Simulation summary

Within HSEsol, the (11-20) surface of NiAg2Cu4 (space group R3m) (5.3 Å film) is found to have a mean density of states in a window of roughly ±0.2 eV centred on E_F of 0.271 states/eV per atom, a spin polarisation of the electronic states near the Fermi level of -1.19 % and a largest local magnetic moment (spin contribution) of 1.026 μB.
The (110) surface plane of InPdPtY (space group F-43m) (11.8 Å thick film) was studied in r²SCAN+SOC, where its work function Φ equals 3.63 eV.